First-principles data

Compound  Space group  System  Functional  Remark  Defect formation energy [eV]
Ge8S3Se5  P1  neutral Ge vacancy (site 1 of 6), 32-atom cell, from the pure elements  r2SCAN  doubtful: it includes the strain energy of another functional's geometry  1.32
Y<sub>5</sub>ScAl<sub>4</sub>  P4/mmm  neutral Sc vacancy (V<sub>Sc</sub>), 40-atom supercell, elemental reference states  LDA  doubtful: it includes the strain energy of another functional's geometry  1.86
MgCd<sub>2</sub>Zn<sub>3</sub>O<sub>6</sub>  Pm  neutral Cd vacancy (V<sub>Cd</sub>) (site 2 of 2), 24-atom supercell, elemental reference states  HSE06  doubtful: it includes the strain energy of another functional's geometry  5.27
ScAuOSe  P21  neutral Au vacancy (2-fold site), 32-atom cell, from the pure elements  MACE-MPA-0 (machine-learned potential)  doubtful  0.23
Ba4PtPdBr2  P2/m  neutral Pt vacancy, 32-atom cell, from the pure elements  N12  doubtful: it includes the strain energy of another functional's geometry  1.45
Y<sub>6</sub>Ge<sub>2</sub>As<sub>3</sub>Se  P-1  neutral As antisite on the Ge site (As<sub>Ge</sub>), 36-atom supercell, elemental reference states  HSE06  doubtful: it includes the strain energy of another functional's geometry  -2.15
Y<sub>3</sub>Ir<sub>2</sub>Pd  Cmmm  neutral Pd antisite on the Y site (Pd<sub>Y</sub>) (8-fold site), 24-atom supercell, elemental reference states  optB88-vdW  doubtful: it includes the strain energy of another functional's geometry  1.55
Ba<sub>2</sub>SrAg<sub>2</sub>  P4/mbm  neutral Ag vacancy (V<sub>Ag</sub>), 30-atom supercell, elemental reference states  BEEF-vdW  doubtful: it includes the strain energy of another functional's geometry  0.91
In<sub>2</sub>Al<sub>2</sub>PAs<sub>3</sub>  P3m1  neutral As antisite on the In site (As<sub>In</sub>) (site 2 of 2), 32-atom supercell, elemental reference states  revTPSS  doubtful: it includes the strain energy of another functional's geometry  1.40
RbAuC<sub>2</sub>  P4/mmm  neutral Rb self-interstitial (Rb<sub>i</sub>), 32-atom supercell, elemental reference states  HSE06  doubtful: it includes the strain energy of another functional's geometry  0.51
Zn<sub>3</sub>Ga<sub>3</sub>Al  R-3  neutral Zn antisite on the Ga site (Zn<sub>Ga</sub>), 28-atom supercell, elemental reference states  PBEsol  -  0.09
SnSi<sub>3</sub>  P3m1  neutral Sn vacancy (V<sub>Sn</sub>) (site 2 of 3), Si-rich limit, 36-atom supercell  PBEsol  -  2.65
ZrCoZnIn  F-43m  neutral In antisite on the Zn site (In<sub>Zn</sub>), 32-atom supercell, elemental reference states  WC  doubtful: it includes the strain energy of another functional's geometry  0.98
La<sub>2</sub>Ru<sub>3</sub>Co  R-3m  neutral interstitial O atom (O<sub>i</sub>), 24-atom supercell, elemental reference states  r2SCAN  doubtful: it includes the strain energy of another functional's geometry  -1.81
CoNiInSb  Pmma  neutral In vacancy (V<sub>In</sub>), 32-atom supercell, elemental reference states  HSE06  doubtful: it includes the strain energy of another functional's geometry  1.41
Y<sub>4</sub>CSn<sub>2</sub>  I4/mmm  neutral C vacancy (V<sub>C</sub>), 35-atom supercell, elemental reference states  PBEsol  doubtful  1.44
BaUO<sub>4</sub>  Pbcm  neutral interstitial F atom (F<sub>i</sub>), 24-atom supercell, elemental reference states  SevenNet-l3i5+D3(BJ) (machine-learned potential)  -  -1.27
Ta<sub>2</sub>PdC  R-3m  neutral Pd antisite on the Ta site (Pd<sub>Ta</sub>), 28-atom supercell, elemental reference states  PET-OMat-S (machine-learned potential)  -  1.69
CaCuSn  Pnma  neutral Sn antisite on the Ca site (Sn<sub>Ca</sub>), 24-atom supercell, elemental reference states  PBEsol  -  1.81
Y<sub>3</sub>PdIn<sub>2</sub>Al<sub>3</sub>  P31m  neutral interstitial B atom (B<sub>i</sub>), 27-atom supercell, elemental reference states  r2SCAN+rVV10  -  1.48
Cd4Hg2SeTe5  P3m1  neutral Cd-on-Hg antisite (next to 1 Se and 3 Te), 36-atom cell, from the pure elements  PET-MAD-S 1.6 (machine-learned potential)  -  -0.81
TaNbC2  P31m  neutral Nb interstitial, 36-atom cell, from the pure elements  rMS-RPBEl  doubtful: it includes the strain energy of another functional's geometry  0.29
WMo<sub>3</sub>S<sub>2</sub>Te<sub>6</sub>  Cm  neutral S vacancy (V<sub>S</sub>) (next to 3 Mo), 24-atom supercell, elemental reference states  HSE06  doubtful: it includes the strain energy of another functional's geometry  3.53
La<sub>2</sub>Pd<sub>4</sub>ZnAl<sub>3</sub>  C222  neutral La vacancy (V<sub>La</sub>), 30-atom supercell, elemental reference states  r2SCAN  -  3.69